Relaxed structures from a DFT study of S on As's site at the Al core of the 30° Shockley partial in AlAs (F-43m)

They can include metastable forms and reference structures, such as a clean host or a free molecule. Learned potentials proposed many of the starting structures, and made any amorphous part.

The defect in the dipole's cell (Al288As287S, charge -1), relaxed in r2SCAN:
576
Lattice="21.4726 -19.6914 0.9582 20.3661 19.6914 -0.876 0 0 16.0645" pbc="T T T"
As 12.512 9.415 -0.382
Al 14.848 10.226 -0.258
Al 28.774 10.254 -0.307
As 17.217 6.139 -0.211
As 24.189 6.135 -0.176
Al 19.539 6.952 -0.176
Al 26.495 6.96 -0.231
As 19.517 9.411 -0.187
As 26.47 9.411 -0.229
Al 21.837 10.23 -0.179
As 14.876 12.693 -0.23
Al 17.21 13.506 -0.152
Al 24.162 13.514 -0.168
Al 24.259 3.68 -0.122
As 21.844 12.688 -0.141
As 17.27 15.967 -0.061
As 24.194 15.97 -0.088
Al 15.184 0.398 0.02
Al 19.606 16.802 -0.034
As 12.924 -0.441 0.058
Al 26.907 -2.866 0.217
Al 12.98 -2.897 0.258
As 31.684 -3.598 0.362
Al 10.744 -6.252 0.468
Al 31.669 -6.09 0.469
As 10.739 -3.844 0.475
As 8.409 -7.003 0.606
Al 6.141 -2.873 0.738
Al 34.026 -2.813 0.822
As 6.212 -0.41 0.919
Al 3.956 0.425 0.973
As 41.247 -0.425 1.078
Al 38.961 0.41 1.136
As 34.187 -0.34 1.223
As 4.234 2.881 1.217
Al 6.606 3.664 1.294
As 6.655 6.137 1.379
Al 34.544 3.754 1.475
As 34.562 6.186 1.516
Al 9.003 6.925 1.544
Al 11.346 10.26 1.603
As 11.43 2.807 1.654
S 32.239 3.055 1.655
As 13.705 6.131 1.701
Al 29.943 7.024 1.661
As 29.943 9.458 1.682
Al 13.749 3.662 1.773
Al 27.712 3.697 1.828
As 20.71 6.135 1.839
As 27.659 6.15 1.773
Al 16.033 6.949 1.784
Al 23.023 6.953 1.832
As 16.022 9.413 1.762
As 22.996 9.408 1.825
Al 18.35 10.227 1.819
Al 25.309 10.229 1.788
As 25.305 12.679 1.825
As 30.1 -0.402 1.908
As 18.464 2.862 1.881
As 25.422 2.858 1.892
Al 20.776 3.678 1.897
As 18.367 12.689 1.857
Al 20.692 13.511 1.877
Al 23.066 16.808 1.944
As 9.536 -0.601 2.026
As 23.258 -0.423 2.033
Al 11.716 0.369 2.03
Al 18.613 0.407 2.031
Al 25.558 0.401 1.999
As 20.741 15.971 1.965
As 16.322 -0.417 2.061
As 18.744 -16.818 2.215
Al 21.069 -15.985 2.178
Al 21.138 -6.151 2.246
As 21.081 -3.694 2.174
Al 16.432 -2.872 2.191
Al 23.396 -2.878 2.178
As 21.14 -13.525 2.25
Al 16.526 -12.699 2.309
Al 23.469 -12.706 2.26
As 16.525 -10.246 2.332
As 23.493 -10.243 2.283
Al 18.843 -9.425 2.285
Al 25.823 -9.431 2.327
As 18.822 -6.969 2.264
As 25.817 -6.966 2.294
Al 14.184 -6.157 2.335
As 14.139 -3.705 2.273
As 28.108 -3.676 2.268
Al 30.433 -2.826 2.303
Al 32.22 0.699 2.327
Al 28.146 -6.144 2.363
As 30.495 -10.28 2.462
Al 11.901 -9.448 2.456
As 11.891 -7.014 2.478
As 32.839 -6.946 2.508
Al 9.565 -2.965 2.461
Al 7.249 -6.19 2.631
Al 35.181 -6.155 2.721
As 7.256 -3.753 2.705
As 35.232 -3.685 2.808
Al 37.593 -2.89 2.912
Al 7.521 0.383 2.911
As 2.821 -0.418 2.974
Al 0.539 0.417 3.034
As 37.803 -0.432 3.122
Al 35.508 0.361 3.221
As 7.803 2.829 3.303
As 35.618 2.848 3.444
Al 10.182 3.583 3.599
As 10.179 6.076 3.582
As 31.116 6.241 3.643
Al 33.44 7.012 3.554
As 12.513 9.416 3.634
Al 31.13 3.824 3.708
Al 12.507 6.934 3.685
Al 28.78 10.255 3.709
As 14.954 2.854 3.817
As 28.898 2.852 3.806
As 17.216 6.136 3.806
As 24.192 6.137 3.839
Al 19.538 6.95 3.842
Al 26.497 6.968 3.787
As 19.518 9.41 3.829
As 26.473 9.418 3.786
Al 14.846 10.234 3.757
Al 21.838 10.23 3.838
As 14.867 12.704 3.784
Al 24.167 13.515 3.849
As 21.952 2.858 3.915
Al 17.275 3.675 3.872
Al 24.255 3.682 3.894
As 21.848 12.689 3.875
Al 17.204 13.509 3.867
As 24.208 15.973 3.928
As 19.793 -0.418 4.043
As 26.689 -0.423 4.039
Al 15.126 0.399 4.046
Al 22.089 0.402 4.028
Al 28.985 0.372 3.956
As 17.257 15.971 3.963
Al 19.594 16.804 3.986
As 12.835 -0.435 4.101
As 22.211 -16.811 4.177
Al 17.58 -15.992 4.225
Al 24.552 -15.987 4.188
As 17.605 -3.694 4.201
As 24.578 -3.697 4.208
Al 19.909 -2.873 4.171
Al 26.898 -2.872 4.244
As 17.662 -13.531 4.303
As 24.625 -13.523 4.269
Al 19.985 -12.706 4.265
Al 26.966 -12.718 4.335
As 20.001 -10.246 4.29
As 26.996 -10.247 4.347
Al 22.324 -9.428 4.287
As 15.354 -6.971 4.334
As 22.309 -6.968 4.263
Al 24.633 -6.156 4.288
Al 17.66 -6.148 4.271
Al 12.963 -2.887 4.277
As 13.07 -10.247 4.443
Al 15.377 -9.419 4.351
Al 29.332 -9.432 4.447
As 29.345 -6.949 4.394
As 31.705 -3.592 4.377
Al 10.719 -6.18 4.486
Al 31.674 -6.087 4.483
As 10.684 -3.737 4.492
As 8.406 -6.996 4.621
Al 6.166 -2.885 4.751
Al 34.079 -2.86 4.83
As 6.312 -0.423 4.902
Al 32.281 0.701 4.917
Al 4.027 0.416 4.973
As 41.205 -0.422 5.105
Al 38.912 0.409 5.173
As 4.247 2.876 5.228
As 34.399 -0.444 5.258
Al 6.613 3.666 5.301
As 6.658 6.138 5.389
Al 34.58 3.775 5.496
As 34.601 6.212 5.537
Al 9.005 6.924 5.559
Al 11.345 10.26 5.619
As 11.411 2.802 5.674
As 32.289 3.023 5.666
As 13.7 6.124 5.719
Al 29.953 7.01 5.689
As 29.946 9.448 5.696
Al 13.741 3.653 5.793
Al 27.724 3.695 5.82
As 27.663 6.148 5.782
Al 16.03 6.946 5.799
Al 23.026 6.952 5.849
As 16.02 9.411 5.775
As 22.997 9.407 5.842
Al 18.349 10.225 5.834
Al 25.311 10.226 5.807
As 25.304 12.676 5.844
As 30.278 -0.359 5.947
As 18.467 2.862 5.898
As 25.426 2.86 5.899
Al 20.78 3.677 5.915
As 20.712 6.134 5.856
As 18.368 12.686 5.87
Al 20.693 13.51 5.891
Al 18.622 0.407 6.034
Al 25.531 0.403 6.031
As 20.744 15.97 5.975
Al 23.069 16.81 5.954
As 16.333 -0.419 6.051
As 23.239 -0.423 6.056
Al 11.64 0.368 6.098
As 18.718 -16.817 6.221
Al 21.051 -15.987 6.189
As 21.08 -3.692 6.193
Al 16.433 -2.874 6.2
Al 23.393 -2.878 6.196
As 21.135 -13.526 6.266
Al 16.542 -12.675 6.329
Al 23.465 -12.704 6.276
As 23.492 -10.241 6.298
Al 18.851 -9.415 6.303
Al 25.824 -9.428 6.344
As 18.826 -6.961 6.282
As 25.822 -6.962 6.31
Al 14.186 -6.16 6.346
Al 21.14 -6.148 6.264
As 14.14 -3.709 6.277
As 28.126 -3.666 6.28
Al 30.455 -2.799 6.315
As 16.537 -10.227 6.351
Al 28.153 -6.136 6.378
As 30.496 -10.282 6.478
Al 11.901 -9.45 6.461
As 11.891 -7.016 6.461
As 32.836 -6.947 6.526
Al 9.56 -2.972 6.566
Al 7.249 -6.195 6.653
As 7.249 -3.758 6.737
Al 35.178 -6.162 6.751
As 35.224 -3.697 6.856
Al 37.578 -2.884 6.94
As 9.585 -0.592 6.904
As 2.838 -0.415 6.959
Al 0.554 0.417 7.027
Al 7.418 0.402 6.977
As 37.75 -0.423 7.176
Al 35.456 0.432 7.306
As 7.782 2.842 7.323
As 35.659 2.891 7.482
Al 10.171 3.578 7.622
As 10.174 6.073 7.6
Al 33.434 7.009 7.565
As 12.512 9.414 7.65
Al 31.112 3.779 7.692
As 31.117 6.219 7.676
Al 12.503 6.932 7.702
Al 28.779 10.244 7.724
As 14.963 2.854 7.832
As 28.857 2.885 7.833
As 17.218 6.14 7.821
Al 26.502 6.955 7.805
As 19.518 9.411 7.846
As 26.474 9.406 7.802
Al 14.847 10.225 7.774
As 14.875 12.691 7.801
Al 29.028 0.435 7.91
As 21.958 2.858 7.932
Al 17.279 3.68 7.887
Al 24.265 3.679 7.91
As 24.194 6.134 7.856
Al 19.54 6.952 7.858
Al 21.838 10.23 7.855
As 21.844 12.688 7.892
Al 17.209 13.505 7.88
Al 24.162 13.513 7.866
As 24.193 15.97 7.945
As 26.732 -0.413 8.026
As 17.27 15.966 7.972
Al 19.605 16.802 7.999
As 12.923 -0.441 8.091
As 19.778 -0.416 8.065
Al 15.184 0.398 8.052
Al 22.077 0.401 8.052
As 22.209 -16.81 8.184
Al 24.553 -15.989 8.196
As 17.598 -3.69 8.219
As 24.586 -3.691 8.221
Al 19.903 -2.871 8.188
Al 17.605 -15.984 8.26
As 17.672 -13.523 8.322
As 24.625 -13.525 8.28
Al 19.99 -12.701 8.284
Al 26.968 -12.724 8.349
As 20.007 -10.241 8.307
Al 22.328 -9.425 8.304
As 22.314 -6.965 8.278
Al 24.637 -6.152 8.302
Al 17.656 -6.144 8.289
Al 12.98 -2.897 8.29
Al 26.907 -2.865 8.251
As 26.995 -10.252 8.362
Al 15.372 -9.417 8.368
As 15.347 -6.966 8.352
As 29.341 -6.954 8.411
As 31.691 -3.6 8.398
As 13.062 -10.24 8.461
Al 29.33 -9.435 8.462
Al 10.745 -6.253 8.501
Al 31.669 -6.089 8.501
As 10.738 -3.844 8.507
As 8.411 -7.01 8.636
Al 6.141 -2.874 8.771
Al 34.044 -2.825 8.859
As 6.212 -0.411 8.951
Al 3.955 0.424 9.005
As 41.246 -0.425 9.109
Al 38.959 0.41 9.168
As 4.23 2.881 9.248
As 34.202 -0.377 9.261
Al 6.604 3.664 9.325
As 6.653 6.137 9.411
Al 34.545 3.755 9.518
As 34.591 6.199 9.552
Al 9.002 6.924 9.576
Al 11.344 10.259 9.635
As 11.43 2.807 9.687
As 32.238 3.025 9.685
As 13.704 6.131 9.733
Al 29.956 7.015 9.701
As 29.945 9.453 9.717
Al 13.749 3.662 9.805
As 27.668 6.144 9.807
Al 16.033 6.949 9.816
As 16.021 9.413 9.795
Al 25.314 10.225 9.821
As 30.082 -0.431 9.945
As 18.468 2.863 9.914
As 25.427 2.858 9.926
Al 20.783 3.677 9.931
Al 27.724 3.687 9.865
As 20.714 6.134 9.872
Al 23.029 6.951 9.865
As 22.999 9.406 9.858
Al 18.35 10.227 9.852
As 18.366 12.689 9.89
As 25.307 12.676 9.857
Al 20.691 13.511 9.91
Al 25.562 0.401 10.031
As 20.74 15.97 9.997
Al 23.066 16.808 9.976
As 9.534 -0.602 10.056
As 16.323 -0.416 10.093
As 23.26 -0.422 10.064
Al 11.714 0.368 10.062
Al 18.614 0.408 10.063
As 18.748 -16.818 10.246
Al 21.069 -15.987 10.209
As 21.083 -3.691 10.206
Al 16.432 -2.871 10.224
Al 23.396 -2.877 10.209
As 21.141 -13.526 10.283
Al 16.533 -12.683 10.343
Al 23.469 -12.708 10.292
As 23.491 -10.245 10.315
Al 18.85 -9.417 10.317
As 18.826 -6.962 10.296
As 25.812 -6.972 10.326
Al 21.141 -6.147 10.278
As 14.139 -3.704 10.306
As 28.098 -3.692 10.299
Al 30.418 -2.837 10.333
Al 32.208 0.67 10.336
As 16.536 -10.231 10.364
Al 25.821 -9.435 10.359
Al 14.184 -6.155 10.368
Al 28.14 -6.153 10.395
As 30.494 -10.282 10.494
Al 11.902 -9.447 10.491
As 11.891 -7.013 10.511
As 32.838 -6.949 10.54
Al 9.565 -2.964 10.493
Al 7.252 -6.196 10.663
As 7.258 -3.757 10.737
Al 35.182 -6.165 10.757
As 35.237 -3.701 10.846
Al 37.593 -2.891 10.946
Al 7.521 0.383 10.943
As 2.82 -0.418 11.007
Al 0.538 0.417 11.066
As 37.806 -0.435 11.156
Al 35.512 0.367 11.25
As 7.802 2.829 11.335
As 35.661 2.85 11.482
Al 10.181 3.582 11.631
As 10.178 6.076 11.614
Al 33.435 7.008 11.574
Al 31.141 3.821 11.735
As 31.11 6.251 11.706
Al 12.506 6.934 11.718
As 12.512 9.416 11.667
Al 28.785 10.248 11.744
As 14.955 2.854 11.849
As 17.216 6.136 11.838
Al 26.505 6.962 11.819
As 26.477 9.414 11.82
Al 14.846 10.232 11.792
As 14.867 12.702 11.822
As 28.893 2.855 11.863
Al 17.276 3.675 11.903
Al 24.267 3.679 11.931
As 24.198 6.135 11.873
Al 19.539 6.95 11.873
As 19.518 9.409 11.861
Al 21.839 10.23 11.869
As 21.849 12.688 11.907
Al 17.204 13.509 11.9
Al 24.168 13.515 11.88
Al 28.987 0.376 11.987
As 21.96 2.859 11.951
As 17.257 15.97 11.997
As 24.209 15.973 11.959
Al 19.593 16.803 12.019
As 12.834 -0.435 12.134
As 19.795 -0.416 12.075
As 26.689 -0.425 12.071
Al 15.125 0.399 12.079
Al 22.092 0.403 12.06
As 22.209 -16.811 12.212
Al 24.551 -15.988 12.221
As 17.606 -3.692 12.234
As 24.576 -3.699 12.24
Al 19.91 -2.871 12.203
Al 17.598 -15.993 12.269
As 17.67 -13.529 12.334
As 24.625 -13.524 12.301
Al 19.988 -12.705 12.298
As 20.004 -10.244 12.322
Al 22.325 -9.427 12.319
As 22.309 -6.968 12.295
Al 24.632 -6.157 12.32
Al 17.661 -6.146 12.304
Al 12.963 -2.887 12.309
Al 26.894 -2.874 12.272
Al 26.966 -12.719 12.368
As 26.995 -10.248 12.379
Al 15.377 -9.417 12.381
As 15.355 -6.968 12.366
As 29.344 -6.952 12.426
As 31.703 -3.594 12.408
As 13.072 -10.247 12.476
Al 29.332 -9.434 12.48
Al 10.719 -6.179 12.519
Al 31.673 -6.087 12.514
As 10.683 -3.736 12.525
As 8.408 -7.001 12.655
Al 6.166 -2.886 12.782
Al 34.08 -2.862 12.859
As 6.313 -0.424 12.933
Al 32.273 0.654 12.927
Al 4.027 0.416 13.005
As 41.206 -0.422 13.138
Al 38.914 0.409 13.203
As 34.41 -0.451 13.29
As 4.247 2.876 13.261
Al 6.613 3.667 13.333
As 6.658 6.139 13.422
Al 34.569 3.763 13.503
As 34.599 6.203 13.56
Al 9.005 6.925 13.592
As 11.411 2.802 13.706
As 32.291 2.979 13.728
Al 29.954 7.01 13.728
As 29.946 9.449 13.744
Al 11.345 10.261 13.651
Al 13.74 3.653 13.825
As 13.7 6.124 13.751
As 27.665 6.146 13.824
Al 16.03 6.945 13.831
As 16.021 9.41 13.809
Al 25.31 10.227 13.836
As 18.468 2.862 13.929
As 25.436 2.86 13.948
Al 20.78 3.677 13.946
Al 27.737 3.692 13.86
As 20.712 6.134 13.887
Al 23.026 6.952 13.879
As 22.997 9.407 13.873
Al 18.35 10.225 13.866
As 18.369 12.686 13.902
As 25.304 12.676 13.876
Al 20.694 13.51 13.923
As 30.268 -0.373 13.985
As 20.745 15.97 14.007
Al 23.07 16.81 13.986
As 16.334 -0.419 14.083
As 23.239 -0.424 14.09
Al 11.639 0.367 14.132
Al 18.622 0.407 14.065
Al 25.532 0.401 14.06
Al 21.056 -15.988 14.23
As 21.08 -3.692 14.225
Al 16.433 -2.874 14.233
Al 23.393 -2.878 14.228
As 18.726 -16.818 14.27
As 21.136 -13.526 14.3
Al 23.465 -12.705 14.309
As 23.492 -10.242 14.331
Al 18.85 -9.416 14.334
As 18.825 -6.962 14.315
As 25.82 -6.965 14.342
Al 21.14 -6.148 14.296
As 14.14 -3.709 14.31
As 28.119 -3.673 14.31
Al 30.444 -2.806 14.341
Al 16.539 -12.68 14.353
As 16.537 -10.23 14.381
Al 25.823 -9.43 14.376
Al 14.186 -6.16 14.378
Al 28.149 -6.14 14.409
As 30.496 -10.281 14.511
Al 11.901 -9.449 14.49
As 11.891 -7.015 14.495
As 32.835 -6.946 14.558
Al 9.56 -2.972 14.599
Al 7.249 -6.194 14.684
Al 35.177 -6.159 14.787
As 7.249 -3.757 14.769
As 35.219 -3.691 14.894
As 9.585 -0.591 14.946
Al 37.576 -2.884 14.973
As 2.839 -0.415 14.992
Al 7.418 0.402 15.008
Al 0.556 0.417 15.059
As 37.755 -0.422 15.212
Al 35.463 0.426 15.323
As 7.782 2.842 15.355
As 35.634 2.887 15.512
As 10.175 6.074 15.632
Al 33.437 7.011 15.578
Al 10.172 3.579 15.654
Al 31.134 3.769 15.717
As 31.127 6.201 15.727
Al 12.504 6.933 15.734
Al 29.023 0.423 15.933
As 14.962 2.854 15.864
As 28.888 2.878 15.893
Al 17.277 3.679 15.918
As 21.953 2.857 15.966
As 19.777 -0.417 16.097
As 26.728 -0.413 16.062
Al 22.075 0.401 16.084
As 22.215 -16.811 16.222
Al 24.557 -15.989 16.231
Al 19.902 -2.873 16.22
Al 17.597 -15.982 16.3
As 24.627 -13.525 16.314
Al 19.988 -12.702 16.316
As 20.004 -10.243 16.339
Al 22.327 -9.425 16.336
As 22.313 -6.966 16.311
Al 24.637 -6.152 16.335
Al 17.655 -6.147 16.321
As 17.597 -3.692 16.251
As 24.586 -3.691 16.254
As 17.666 -13.524 16.352
Al 26.969 -12.724 16.382
As 26.996 -10.251 16.395
Al 15.372 -9.42 16.397
As 15.346 -6.97 16.385
As 29.341 -6.952 16.443
As 13.06 -10.241 16.491
Al 29.331 -9.434 16.495
